crystal & space group & system & functional & remark & result \\
\hline
reaction Ti(Cp)* + H* → Ti* + CpH* on Si/Ti-terminated Ti5Si3(0001) & - & - & harmonic transition-state theory on rev-vdW-DF2 & this method missed its lab check on barriers; the program warned about an electronic state; the path's real top is probably higher; only an estimate, as no saddle converged & log10 of the forward rate constant in s⁻¹ at 200 °C, per site at unit coverages -20.2; log10 of the forward rate constant in s⁻¹ at 300 °C, per site at unit coverages -14.6; log10 of the forward rate constant in s⁻¹ at 400 °C, per site at unit coverages -10.6; base-10 logarithm of the per-site reverse rate constant in s⁻¹ at 300 °C and unit coverages 3.0 \\
amorphous indium gallium zinc oxide with an atomic ratio of In:Ga:Zn = 1:2:1 & - & O atom (of those within 4 Å) whose 1s level changes most at an O vacancy holding one H (charge +1) & r²SCAN ΔSCF & not checked against measurements; a learned potential made the glass; some sites include a lasting rearrangement of the glass & 1σ of the O 1s CLS (N = 24 sites) 0.46 eV \\
the gas-phase oxidative addition Pt(CH3)2(CO)2 + Si2H6 → Pt(SiH3)2(CH3)2(CO)2 & - & - & PW6B95-D3(BJ)//ωB97X-D3(BJ) & the same calculation in ωB97M-V missed its lab check on activation energies & 298 K activation enthalpy for the singlet channel measured from the separated-reactant asymptote 81.6 kJ/mol \\
heavily doped CdTe (F-43m) with 6.25% substitution of Te by Br ([Br] = 9.0×10²⁰ cm⁻³) & - & without spin-orbit coupling, r2SCAN+rVV10 cell size and shape kept as before doping, periodically spaced neutral dopants & HSE06 on r²SCAN geometries & this method missed its lab check & absorption-edge blueshift of the pristine host in the rigid-band approximation (RBA) at equivalent electron doping 1.327 eV; electron optical mass (pristine host, rigid-band model, same carrier concentration) 0.359 m_e; unscreened free-carrier plasma energy from rigid filling of the undoped host's conduction bands to the same electron concentration 1.86 eV \\
initially unpassivated GaN(10-10) with hydrogen adsorbed to an areal density of 8.1 atoms/nm² & - & reaction 1/2 H2(g) → H(surface), 0.99 nm² surface cell & (RPA+rSE)@PBEsol//r²SCAN+rVV10 & not checked against measurements & mean reaction energy between zero coverage and this coverage -0.86 eV \\
clean GaAs(110) surface & - & B atom (bonded to 3 F, and to As of the surface) of intact adsorbed BF3, surface coverage 0.74 nm⁻² & PBEsol ΔSCF on r²SCAN+rVV10 geometries & its lab check passed, but had no case like this & B 1s core-level binding energy (CLBE, from the surface's pre-adsorption vacuum level, aligned to one measured peak) 198.07 eV \\
beta-silicon nitride & No. 176 & (C_N–B_Si) defect complex, 3-fold Si-coordinated N site, mean distance 1.73 Å, total magnetic moment 1 μB for q = +1 and 0 μB for q = 0 & HSE06 & - & E(+1/0) - E_VBM 1.16 eV; E_CBM - E(+1/0) 4.61 eV \\
niobium trialuminide & No. 139 & vacancy-assisted Mn migration, substituting for Al, as a complex with a vacant Al site & optB86b-vdW on r²SCAN geometries & the same calculation in r2SCAN missed its lab check & diffusion activation energy at constant vacancy concentration 1.25 eV \\
uncharged 180° domain wall in an SnS-type monolayer of Sn2SSe (Sn and S above, Sn and Se below) & - & started on a row with a lower metal, two walls per 10 cells & PBEsol & not checked against measurements; the wall may be at a saddle, and functionals differ widely & DW energy EDW (negative if the striped state is preferred) 10.38 meV/Å; domain-wall width estimated from the steepest between-row gradient 9.7 angstrom; max. polar off-centering between DWs divided by the monodomain value 0.94 \\
pristine RuO2(110) & - & ordered monolayer of the sulfonic acid C8H18O3S (R-SO3H → RSO3* + H*, R = octyl, H* on a surface anion), coverage 5.1 molecules nm⁻², 2 per surface cell & rev-vdW-DF2 & r2SCAN+rVV10's magnetism here may be an artefact; not every molecule is bonded to the surface; protons moved, so the layer isn't quite the equation's product; without spin, though the layer may be magnetic & total number of gauche linkages in the tails 0 per cell; mean number of adsorbate–substrate bonds 1 per molecule; mean O_ads–Ru_surf bond length 2.10 angstrom \\
substitutional Rh at the Ta site 3.3 Å below the Si-terminated TaSi2(10-12) surface & - & - & RPBE on rescaled rev-vdW-DF2 geometries & the same calculation in rev-vdW-DF2 missed its lab check on pure metals & substitution energy of Rh for Ta relative to bulk Rh and bulk Ta 0.46 eV; impurity segregation energy, E(this site) − E(same site type 4.2 Å deep) -0.39 eV \\
Si(OSiH3)2(SiH3)-H + H2O2 + NH3 reaction in water oxidizing the Si-H bond (cluster model of silicon's native oxide) & - & +3 explicit H2O, [preassociated etchant] = 1 M, stepwise oxidation & PBE0-D3(BJ)/SMD//B3LYP-D4 & this method missed its lab check & largest free energy barrier at 25 °C measured from the reactants or any preceding minimum 61.4 kJ/mol; lg(k/s⁻¹) per bond from Eyring theory at 25 °C and c(preassociated etchant) = 1 mol/L 2.0 \\
α-aluminum fluoride & - & Au_i & G₀W₀@r²SCAN + r²SCAN relaxation energies & a lower state may be missing; spin-orbit coupling matters here, and is left out; less sure for a partly filled d or f shell; an unsure finite-size correction; the host's gap may be too narrow; not converged with the cell's size; not checked against measurements & E(+2/+1) - E_VBM 3.84 eV \\
hexagonal lanthanum oxide & - & (Y_La–Al_La) defect complex, charge +1, spin 1/2, about C1 symmetry, nucleus: Al with 4 O at 1.80 to 1.81 Å, part of the defect, 3.58 Å from the atom with the most spin & PBEsol on HSE06 geometries & a lower, rearranged state exists; the isotropic part lacks core polarization & ²⁷Al isotropic hyperfine coupling constant -0.47 MHz; axial part b of the aluminum-27 hyperfine interaction (A∥ = A_iso + 2b) 0.34 MHz \\
HfF4 (-111) surface & - & reaction Hf(acac)2* + F* + Sn(acac)2(g) → Hf(acac)3* + SnF(acac)(g) at a top Hf atom (originally bonded to 6 F), 1.78 nm² surface cell & r²SCAN+rVV10 & not checked against measurements; a state may be metastable & reaction energy of the ligand uptake step 0.23 eV \\
ZrF4 in amorphous form & - & reaction Zr* + 4 F* + 3 SiH4(g) → Zr vacancy + ZrH3F(g) + 3 SiH3F(g) at a top Zr atom (originally bonded to 6 F), 1.39 nm² surface cell & HSE06-D3(BJ)//r²SCAN+rVV10 & r2SCAN+rVV10 missed its lab check on which materials etch; one site of one small amorphous model & overall energy of reaction per atom etched 6.28 eV \\
alpha-Al2O3 & R-3c & Nb on Al's site, charge 0, spin 1, about C3 symmetry, nucleus: O with 3 Al at 1.84 to 2.01 Å and 1 Nb at 2.12 Å, 2.12 Å from the atom with the most spin, mean of 3 alike & r²SCAN on HSE06 geometries & - & ¹⁷O nuclear quadrupole coupling e²Qq/h 2.52 MHz; site spin magnetisation (Voronoi-cell integration) 0.046 electrons \\
loss of one H atom from adsorbed CH3CHCH2 to the surface, forming CH3CHCH* and H*, on Al-terminated NiAl(100) & - & - & r²SCAN+rVV10//rev-vdW-DF2 & not checked against measurements & ΔrE for separately adsorbed species 0.10 eV \\
monoclinic gallium oxide & - & (Li_Ga–Ca_Ga) defect complex, charge -2, spin 1/2, on the Ga site with 4 O at a mean 1.84 Å and the Ga site with 6 O at a mean 2.00 Å, about C1 symmetry, nucleus: Ca with 6 O at 2.15 to 2.36 Å, part of the defect, 2.28 Å from the atom with the most spin & DD-PBE0 on HSE06 geometries & the isotropic part lacks core polarization & ⁴³Ca Fermi contact coupling 3.78 MHz; anisotropic ⁴³Ca hyperfine constant b (A∥ = a + 2b) 0.14 MHz \\
regular Si-O bond near the HfO2/Si(001) interface & - & 0.4 Å into the Si from interface 1, the upper (001) face of Si against HfO2, total charge 0, reaction: Si-O + H2O → Si-OH + H-O & HSE06 + transition-state theory with a kT/h prefactor & one path at one site in one model; the bonds that change differ from those named; not checked against measurements & log10 of the forward rate constant (s⁻¹) from the ZPE-corrected barrier at 125 °C -4.0; log10 of the forward rate constant (s⁻¹) from the ZPE-corrected barrier at 400 °C 3.1; decadic logarithm of the ZPVE-corrected rate constant of the reverse reaction in s⁻¹ at 125 °C 2.6; decadic logarithm of the ZPVE-corrected rate constant of the reverse reaction in s⁻¹ at 400 °C 7.1 \\
gas-phase oxygen transfer Rh(MeCp) + N2O → RhO(MeCp) + N2 & - & - & ωB97X-D3(BJ) & - & ΔS_rxn at 298 K and 1 bar -12.2 J/(mol K); ΔZPE of reaction -2.8 kJ/mol \\
ordered Hf0.5Zr0.5O2 & No. 7 & (Si_Hf–N_O) defect complex, polar orthorhombic phase, Hf and Zr in alternate (001) planes, charge +2, spin 1/2, on the O site with 2 Hf and 2 Zr at a mean 2.19 Å, about C1 symmetry, nucleus: Zr with 6 O at 2.00 to 2.17 Å and 1 N at 2.39 Å, 2.39 Å from the atom with the most spin & HSE06 & the isotropic part lacks core polarization & b(⁹¹Zr) (axial hf coupling, A∥ = a + 2b) 0.31 MHz \\
c-boron nitride & - & (H_i–C_B) defect complex, charge 0, C3v symmetry, local vibrational mode: the 2nd highest of 2, a bend or wag of H across its bonds to C and N, 2-fold degenerate & r2SCAN & - & harmonic isotope shift ν(¹³C) − ν(¹²C) for substitution of the defect C atom -1.2 1/cm \\
MgO & Fm-3m & Pt on Mg's site, charge 0, spin 1, about Oh symmetry, nucleus: Pt with 6 O at 2.23 Å, part of the defect and with the most spin & HSE06 & - & site spin magnetisation (Voronoi-cell integration) 1.348 electrons; net s-electron spin within the atom's projector augmented-wave sphere -0.003 electrons; p contribution to the site's PAW-sphere spin magnetisation 0.001 electrons; atomic d spin population ρd (PAW sphere) 1.363 electrons \\
bond scission of adsorbed Mo(C6H6)2 that gives Mo(C6H6)* and C6H6* on the Si-terminated (110) surface of Mo5Si3 & - & - & r²SCAN+rVV10//rev-vdW-DF2 & the same calculation in rev-vdW-DF2 missed its lab check; the path may rise further; only an estimate, as no saddle converged & transition-state energy relative to the adsorbed reactant 2.39 eV; apparent activation energy relative to the gas-phase reactant 1.18 eV \\
baddeleyite (zirconia) & - & (F_O–Cl_O) defect complex, charge 0, on the O site with 3 Zr at 2.05 to 2.16 Å, atom: Cl with 4 Zr at 2.46 to 3.13 Å, 1 F at 2.59 Å and 8 O at 2.72 to 3.06 Å, part of the defect & PBEsol ΔSCF on r²SCAN geometries & such values missed their lab check, which had only other elements & Cl 2p XPS chemical shift vs. Cl on the O site (q = +1) -0.30 eV \\
BAs (F-43m) with a substitutional magnesium concentration of 2.3×10²¹ cm⁻³ (6.25% of the boron sublattice) & - & periodic neutral impurities, r2SCAN lattice of the undoped host, spin-orbit coupling neglected & HSE06 on r²SCAN geometries & not checked against measurements; the Fermi level is uncertain & EV − EF 0.486 eV; E_CBM − EF 1.958 eV \\
Hf0.5Zr0.5O2 (polar orthorhombic Pca2₁) doped with Sr on 3.12% of the cation sublattice and charge-balanced by vacancies on 1.56% of O sites & - & +2% biaxially strained (001) film, disorder represented by a single Zr16Hf15SrO63 SQS, concerted polarization flip via Pbcm as the oxygens pass between cations from one side of their plane to the other & r²SCAN+rVV10 & this method missed its lab check; real films switch at far lower fields & intrinsic coercive field from max. dE/dP along the path, forward switching 16.0 MV/cm; Ec (intrinsic, max. path slope, backward) 16.0 MV/cm \\
amorphous Ga-Zn oxide (Ga:Zn = 1:2) & - & Zn atom (bonded to 4 O at 1.93 to 1.98 Å), defect-free, quenched sample 3 & HSE06 on r²SCAN geometries & such values missed their lab check; a learned potential made the glass & QCC C_Q for Zn-67 -16.5 MHz \\
TiN(111) covered by 2/3 ML O + 1/3 ML OH, both on the N sites that continue the bulk lattice & - & C atom (in C11H24HfN3, which has no bond to the surface; bonded to H, 2 C and Hf; one of 5 alike) of reacted HfCp(NMe2)3 (turned into C11H24HfN3 (with H from the slab, with no bond to the surface)), surface coverage 0.62 nm⁻² & r²SCAN ΔSCF on r²SCAN+rVV10 geometries & not checked against measurements; an idealized termination; other products may be lower & initial-state part of the C 1s shift (relative to C bonded to H, 2 C and Hf in gaseous HfCp(NMe2)3, after adding the adsorbate-free surface's work function) 1.33 eV \\
bare AlN(10-10) & - & surface N atom (bonded to 3 Al, and to Si of the adsorbate; 0.2 Å above the adsorbate-free surface's top heavy atom) beside reacted SiH2I2 (split into H2ISi (on Al and N) and I (on Al)), coverage 1.08 per nm² & r²SCAN ΔSCF on r²SCAN+rVV10 geometries & its lab check passed, but had no case like this; other products may be lower & N 1s core-level binding energy (CLBE, from the surface's pre-adsorption vacuum level, aligned to one measured peak) 402.36 eV; ΔEB(N 1s) relative to the substrate line 1.25 eV; ΔBE_initial(N 1s) vs. substrate peak 1.15 eV; N 1s final-state shift vs. the substrate line 0.10 eV \\
chlorine substituting for cobalt at the coincidence interface of B20-structure CoSi(001) with ruthenium (0001) & - & one solute per 0.96 nm² of interface, lattice-matched at 5:15 surface cells with a 11.6° twist, mismatch strain of 2.5% and -1.4% taken up by Ru & RPBE & the same calculation in r2SCAN missed its lab check; an idealized interface, with no sites tried inside the Ru; the interface was relaxed in a higher electronic state; the host has moments that may be an artifact; the conductor would break within itself first & Rice-Wang change in cleavage work per impurity atom (negative when embrittling), impurity left on the CoSi side of the cleaved interface -4.61 eV \\